Calculated properties

| Compound | Space group | Method | Density of states within about 0.2 eV of the Fermi level [states/eV per atom] | Largest spin moment on one atom [μB] | Largest orbital moment on one atom, in size [μB] |
|---|---|---|---|---|---|
| In3CuNd | I4mm | PBEsol+SOC | 1.300 | 3.132 | 2.360 |